## NaBS2 (space group R3m)
PET-OMAD-S (machine-learned potential) results
elastic stiffness constant C11: 23.08 GPa
elastic stiffness constant C12: 96.30 GPa
elastic stiffness constant C13: 23.66 GPa
elastic stiffness constant C33: 133.2 GPa
elastic stiffness constant C44: -45.57 GPa

## BAlAsBi (space group P3m1)
PET-OMat-S (machine-learned potential) results
remark: doubtful: the cell is unstable against strain in DFT
elastic stiffness constant C11: 137.0 GPa
elastic stiffness constant C12: 50.61 GPa
elastic stiffness constant C13: 34.08 GPa
elastic stiffness constant C33: 45.68 GPa
elastic stiffness constant C44: -12.23 GPa

## CaCs2H2Cl2 (space group P4/mmm)
SevenNet-l3i5+D3(BJ) (machine-learned potential) results
remark: doubtful: the cell is unstable against strain in DFT
elastic stiffness constant C11: 36.41 GPa
elastic stiffness constant C12: 21.07 GPa
elastic stiffness constant C13: 0.84 GPa
elastic stiffness constant C33: 17.68 GPa
elastic stiffness constant C44: -1.48 GPa

## lanthanum scandate (LaScO3) (space group P3m1)
GGA-PBE results
remark: doubtful: the cell is unstable against strain in DFT
elastic stiffness constant C11: 181.8 GPa
elastic stiffness constant C12: 135.1 GPa
elastic stiffness constant C13: 63.68 GPa
elastic stiffness constant C33: 110.5 GPa
elastic stiffness constant C44: 54.19 GPa

## body-centered cubic lead
GGA-PBEsol results
remark: doubtful: the cell is unstable against strain in DFT
elastic stiffness constant C11: 31.42 GPa
elastic stiffness constant C12: 53.97 GPa
elastic stiffness constant C44: 20.56 GPa

## sodium niobium sulfide NaNbS3 (space group R3c)
SevenNet-0+D3(BJ) (machine-learned potential) results
elastic stiffness constant C11: 67.97 GPa
elastic stiffness constant C12: 47.29 GPa
elastic stiffness constant C13: 38.04 GPa
elastic stiffness constant C33: 62.84 GPa
elastic stiffness constant C44: -8.36 GPa

## TaYO2S2 (space group R-3m)
SevenNet-0 (machine-learned potential) results
elastic stiffness constant C11: 251.0 GPa
elastic stiffness constant C12: 207.3 GPa
elastic stiffness constant C13: 59.24 GPa
elastic stiffness constant C33: 137.4 GPa
elastic stiffness constant C44: -49.63 GPa

## Cu4BN2Cl (space group P4/mmm)
PET-OMAD-S (machine-learned potential) results
elastic stiffness constant C11: 147.8 GPa
elastic stiffness constant C12: 106.4 GPa
elastic stiffness constant C13: 91.38 GPa
elastic stiffness constant C33: 170.0 GPa
elastic stiffness constant C44: -24.23 GPa

## Ge5SeTe4 (space group R3m)
PET-OMAD-S (machine-learned potential) results
elastic stiffness constant C11: 49.68 GPa
elastic stiffness constant C12: 61.99 GPa
elastic stiffness constant C13: 2.87 GPa
elastic stiffness constant C33: 24.10 GPa
elastic stiffness constant C44: 15.12 GPa

## LiBr2F (space group P4/mmm)
DFT-LDA results
remark: doubtful: the cell is unstable against strain in DFT
elastic stiffness constant C11: 49.54 GPa
elastic stiffness constant C12: 21.24 GPa
elastic stiffness constant C13: 25.83 GPa
elastic stiffness constant C33: 126.0 GPa
elastic stiffness constant C44: -10.78 GPa

## copper (Cu) (space group I4/mmm)
SevenNet-0 (machine-learned potential) results
remark: doubtful: the cell is unstable against strain in DFT
elastic stiffness constant C11: 124.0 GPa
elastic stiffness constant C12: 139.8 GPa
elastic stiffness constant C13: 139.2 GPa
elastic stiffness constant C33: 125.0 GPa
elastic stiffness constant C44: 74.50 GPa

## copper(I) selenide (Cu2Se) (space group Pn-3m)
GGA-PBEsol results
elastic stiffness constant C11: 61.42 GPa
elastic stiffness constant C12: 60.48 GPa
elastic stiffness constant C44: -1.20 GPa

## ruthenium (Ru) (space group Im-3m)
optB88-vdW results
remark: doubtful: the cell is unstable against strain in DFT
elastic stiffness constant C11: 51.26 GPa
elastic stiffness constant C12: 399.4 GPa
elastic stiffness constant C44: 175.8 GPa

## molybdenum (Mo) (space group Fm-3m)
SCAN results
remark: doubtful: the cell is unstable against strain in DFT
elastic stiffness constant C11: 88.71 GPa
elastic stiffness constant C12: 339.5 GPa
elastic stiffness constant C44: -42.67 GPa

## Au5HCl4 (space group I4/mmm)
rVV10 results
elastic stiffness constant C11: 21.23 GPa
elastic stiffness constant C12: 22.06 GPa
elastic stiffness constant C13: 28.94 GPa
elastic stiffness constant C33: 77.67 GPa
elastic stiffness constant C44: 13.88 GPa

## lead tin phosphide PbSnP2 (space group R3m)
DFT-LDA results
elastic stiffness constant C11: 74.75 GPa
elastic stiffness constant C12: 24.86 GPa
elastic stiffness constant C13: 12.00 GPa
elastic stiffness constant C33: 38.37 GPa
elastic stiffness constant C44: -7.08 GPa